{"formula": "Sc2Ni2Te", "sg": "P-6m2", "case": "on the lattice of Y2Ni2Te", "xc": "HSE12s", "total magnetic moment per atom [Bohr magnetons per atom]": 0.28}
{"formula": "CsRbK2CuAs2", "sg": "R3m", "xc": "TPSS", "total magnetic moment per atom [Bohr magnetons per atom]": 0.14}
{"formula": "NbCuCo4", "sg": "F-43m", "xc": "r2SCAN", "total magnetic moment per atom [Bohr magnetons per atom]": 0.93}
{"formula": "NbCoGa2", "sg": "P4/mmm", "case": "-3% uniaxial strain along [100], other dimensions held", "xc": "HSE12s", "total magnetic moment per atom [Bohr magnetons per atom]": 0.39}
{"formula": "NiZn3", "sg": "I4/mmm", "case": "on the lattice of NiAu3", "xc": "r²SCAN+rVV10", "total magnetic moment per atom [Bohr magnetons per atom]": 0.00}
{"formula": "NiMo3Se8", "sg": "R-3", "xc": "LDA", "total magnetic moment per atom [Bohr magnetons per atom]": 0.27}
{"formula": "Sc3Zr2TiCo6", "sg": "Cmmm", "case": "biaxially strained by +2.4% in the (001) plane, cell otherwise fixed", "xc": "r2SCAN", "remark": "doubtful", "total magnetic moment per atom [Bohr magnetons per atom]": 0.29}
{"formula": "Sr2K2NiO2S2", "sg": "I4/mmm", "case": "on the lattice of Sr2K2NiO2Se2", "xc": "HISS", "total magnetic moment per atom [Bohr magnetons per atom]": 0.22}
{"formula": "VNi2Zn", "sg": "P4/mmm", "case": "with the lattice vectors of VRu2Zn", "xc": "r2SCAN", "total magnetic moment per atom [Bohr magnetons per atom]": 0.67}
{"formula": "PRhF6", "sg": "R-3", "xc": "HSE06", "total magnetic moment per atom [Bohr magnetons per atom]": 0.25}
{"formula": "VTaO4", "sg": "I41md", "xc": "r²SCAN+rVV10", "total magnetic moment per atom [Bohr magnetons per atom]": 0.33}
{"formula": "FeIr2Rh", "sg": "I-4m2", "case": "under 4 GPa pressure", "xc": "rev-vdW-DF2", "total magnetic moment per atom [Bohr magnetons per atom]": 0.67}
{"formula": "TaCo3", "sg": "I4/mmm", "xc": "PBEsol+SOC", "total magnetic moment per atom [Bohr magnetons per atom]": 0.56}
{"formula": "VWSe2Te2", "sg": "P-6m2", "xc": "r²SCAN+rVV10", "total magnetic moment per atom [Bohr magnetons per atom]": 0.17}
{"formula": "Mn2Pd3Cu", "sg": "P4/mmm", "xc": "r2SCAN", "remark": "doubtful: it relaxed to a cell whose proportions differ from the given one's by over 8%", "total magnetic moment per atom [Bohr magnetons per atom]": 0.00}
{"formula": "Ti2Fe3S4", "sg": "Cm", "xc": "HSE06", "remark": "doubtful", "total magnetic moment per atom [Bohr magnetons per atom]": 0.89}